Computed values

At the r2SCAN ΔSCF level, an O atom (of a hydroxyl; neighbours In at 2.16 Å (which has 6 O), In at 2.18 Å (5 O); H at 0.986 Å; 0.99 Å from the defect) at interstitial H (charge -1; as a hydroxyl; nearest metals In at 2.6 Å, In at 2.6 Å, Zn at 2.7 Å, In at 2.7 Å and In at 2.9 Å) in a-InZnO (In:Zn = 1:1) (remark: a learned potential made the glass; it may ionize in a larger cell; metals trap two of the electrons, and in HSE06 such forms are almost never as stable as charge +1; without the cell's charged background, about 0.2 eV higher per unit of positive charge) shows an O 1s BE shift vs. mean O BE of the defect-free film of 0.79 eV.

According to DFT (r2SCAN), the F-P pair (F_C–P_C) in 4H-SiC (4H polytype, charge +1, C1 symmetry, atom: the defect's F, with 1 Si as neighbours) has an ωE (stiffest axis, all other atoms clamped) of 606 cm⁻¹, an Einstein-oscillator wavenumber ν̃_E for one atom vibrating along its second-stiffest axis in an otherwise rigid lattice of 233 cm⁻¹ and an Einstein wavenumber along the softest principal axis (all other atoms fixed) of 211 cm⁻¹.